Task: estimate the ωB97M-V//ωB97X-D3(BJ) result for the gas-phase dissociation SiCl(OMe)3⁺ → SiCl(OMe)2⁺ + OCH3 (remark: not checked against measurements).
Answer: dissociation energy at 0 K 1.86 eV

Q: What does ωB97M-V//ωB97X-D3(BJ) give for the gas-phase dissociation MnCp(OH)⁻ → MnCp + OH⁻ (remark: not checked against measurements)?
A: The dissociation energy at 0 K is 2.94 eV.

Task: estimate the ωB97M-V//ωB97X-D3(BJ) result for the gas-phase dissociation InCpMe2⁺ → InCpMe⁺ + CH3 (remark: not checked against measurements).
Answer: dissociation energy at 0 K 0.90 eV

Q: What does ωB97M-V//ωB97X-D3(BJ) give for the gas-phase dissociation CH2FI⁺ → CH2I + F⁺ (remark: not checked against measurements)?
A: The dissociation energy at 0 K is 12.42 eV.

Q: What does ωB97M-V//ωB97X-D3(BJ) give for the gas-phase dissociation CuF2⁺ → CuF + F⁺ (remark: not checked against measurements; a ground state's spin is unsure)?
A: The dissociation energy at 0 K is 8.08 eV.

Q: What does ωB97M-V//ωB97X-D3(BJ) give for the gas-phase dissociation Re(NMe2)⁺ → Re⁺ + NMe2 (remark: not checked against measurements; a ground state's spin is unsure)?
A: The dissociation energy at 0 K is 3.18 eV.

Q: What does ωB97M-V//ωB97X-D3(BJ) give for the dissociation of VH⁺ in vacuum into a neutral vanadium atom and a singly charged hydrogen cation (remark: not checked against measurements; a ground state's spin is unsure)?
A: The dissociation energy at 0 K is 9.01 eV.

Q: What does ωB97M-V//ωB97X-D3(BJ) give for the gas-phase fragmentation of GaBr₂⁺ to Br⁺ and neutral GaBr (remark: not checked against measurements)?
A: The dissociation energy at 0 K is 5.31 eV.

Q: What does ωB97M-V//ωB97X-D3(BJ) give for the gas-phase fragmentation of SeO₃⁺ to O⁺ and neutral SeO₂ (remark: not checked against measurements)?
A: The dissociation energy at 0 K is 3.23 eV.

Task: estimate the ωB97M-V//ωB97X-D3(BJ) result for the breakup of free CHF₂Cl⁻ (a cluster of weakly interacting fragments) into the CHFCl⁻ anion and neutral F (remark: not checked against measurements).
Answer: dissociation energy at 0 K 4.36 eV

Task: estimate the ωB97M-V//ωB97X-D3(BJ) result for the gas-phase dissociation ZnCl(acac)⁻ → ZnCl⁻ + acac (acac: acetylacetonato) (remark: not checked against measurements).
Answer: dissociation energy at 0 K 2.54 eV

Q: What does ωB97M-V//ωB97X-D3(BJ) give for the dissociation of BHF⁻ into BF and H⁻ in the gas phase (remark: not checked against measurements)?
A: The dissociation energy at 0 K is 1.56 eV.

Task: estimate the ωB97M-V//ωB97X-D3(BJ) result for gas-phase decomposition of the GeH(OH)₂⁻ anion to OH⁻ and neutral GeH(OH) (remark: not checked against measurements).
Answer: dissociation energy at 0 K 2.92 eV

Q: What does ωB97M-V//ωB97X-D3(BJ) give for the dissociation of SnHI⁻ into SnH and I⁻ in the gas phase (remark: not checked against measurements)?
A: The dissociation energy at 0 K is 1.26 eV.

Q: What does ωB97M-V//ωB97X-D3(BJ) give for the gas-phase dissociation 1-C4H8⁺ → CH2CHCH2CH2⁺ (rearranged) + H (parent molecule: 1-butene) (remark: not checked against measurements)?
A: The dissociation energy at 0 K is 1.57 eV.

Q: What does ωB97M-V//ωB97X-D3(BJ) give for the gas-phase dissociation In(hfac)⁻ → In⁻ + hfac (hfac: hexafluoroacetylacetonato) (remark: not checked against measurements; an atom's spin-orbit lowering may be too small)?
A: The dissociation energy at 0 K is 5.56 eV.

Task: estimate the ωB97M-V//ωB97X-D3(BJ) result for the gas-phase fragmentation of the rearranged CFClI₂⁺ cation to I⁺ and neutral CFClI (remark: not checked against measurements).
Answer: dissociation energy at 0 K 2.75 eV

Task: estimate the ωB97M-V//ωB97X-D3(BJ) result for the gas-phase dissociation IrCp(NH3)⁻ (rearranged) → IrCp⁻ + NH3 (remark: not checked against measurements).
Answer: dissociation energy at 0 K 0.65 eV

Task: estimate the ωB97M-V//ωB97X-D3(BJ) result for the dissociation of IrHF₃⁻ into IrHF₂ and F⁻ in the gas phase (remark: not checked against measurements).
Answer: dissociation energy at 0 K 3.27 eV

Q: What does ωB97M-V//ωB97X-D3(BJ) give for the gas-phase dissociation InH3(NHMe2)⁺ (in loosely held pieces) → InH3 + HNMe2⁺ (remark: not checked against measurements)?
A: The dissociation energy at 0 K is 1.57 eV.

Q: What does ωB97M-V//ωB97X-D3(BJ) give for the gas-phase dissociation Zr(iPr)(OMe)3⁺ → Zr(iPr)(OMe)2⁺ (rearranged) + OCH3 (remark: not checked against measurements)?
A: The dissociation energy at 0 K is 3.36 eV.

Task: estimate the ωB97M-V//ωB97X-D3(BJ) result for the gas-phase dissociation MoO2(OMe)⁺ → MoO(OMe)⁺ + O (remark: not checked against measurements).
Answer: dissociation energy at 0 K 5.08 eV

Task: estimate the ωB97M-V//ωB97X-D3(BJ) result for the gas-phase dissociation SnMe2(CF3)⁻ → SnMe2⁻ + CF3 (remark: not checked against measurements).
Answer: dissociation energy at 0 K 3.42 eV

Q: What does ωB97M-V//ωB97X-D3(BJ) give for the gas-phase dissociation GaMe2(NiPr2)⁺ → GaMe(NiPr2)⁺ + CH3 (remark: not checked against measurements)?
A: The dissociation energy at 0 K is 1.71 eV.